Calculated properties

clean Si(100)-p(2×2) with buckled dimers, surface Si atom (bonded to 3 Si, and to Cl of the adsorbate; 0.3 Å below the adsorbate-free surface's top heavy atom) beside reacted SiCl4 (split into Cl3Si (on Si) and Cl (on Si)), coverage 0.85 × 10¹⁴ cm⁻² by r2SCAN ΔSCF on r2SCAN+rVV10 geometries (remark: its lab check passed, but had no case like this; other products may be lower) => Si 2p3/2 XPS peak position on a binding-energy scale zeroed at the adsorbate-free surface's vacuum level and calibrated with one measured line 105.11 eV, silicon 2p3/2 core-electron binding energy shift (ΔCEBE) from the same level in the substrate 0.87 eV, initial-state contribution to the substrate-referenced silicon 2p3/2 binding-energy shift 0.65 eV, Si 2p3/2 XPS shift due to final-state effects, measured from the substrate's own peak 0.22 eV
a-SiO2 (4.1 F/nm²), surface Si atom (bonded to 4 O, and to N of the adsorbate; 3.0 Å below the adsorbate-free surface's top heavy atom) beside intact adsorbed imidazole, coverage 0.69 × 10¹⁴ cm⁻² by r2SCAN ΔSCF on r2SCAN+rVV10 geometries (remark: its lab check passed, but had no case like this; one small patch, and a learned potential made the glass; the surface is metastable, as it has a lower form) => Si 2p3/2 XPS peak position on a binding-energy scale zeroed at the adsorbate-free surface's vacuum level and calibrated with one measured line 109.22 eV, silicon 2p3/2 core-electron binding energy shift (ΔCEBE) from the same level in the substrate -0.29 eV, initial-state contribution to the substrate-referenced silicon 2p3/2 binding-energy shift -0.03 eV, Si 2p3/2 XPS shift due to final-state effects, measured from the substrate's own peak -0.26 eV